DFT results

- hydroxyl-covered monoclinic HfO2(-111) with OH densities of 2.3 nm⁻² (terminal) and 2.3 nm⁻² (bridging), Cl atom (bonded to P) of intact adsorbed PCl3, coverage = 0.76/nm2: r2SCAN ΔSCF on r2SCAN+rVV10 geometries (remark: its lab check passed, but had no case like this; at best metastable, as a reacted form is lower) Cl 2p3/2 binding energy (referenced to the vacuum level of the adsorbate-free surface, calibrated to one measured line) 205.25 eV